Simulation summary

1. Nb₆O₁₆Sr [Amm2, No. 38]: HSE06 with spin-orbit coupling where it matters, at 300 K density of states effective mass for electrons mde with the HSE06 hybrid functional 1.15 mₑ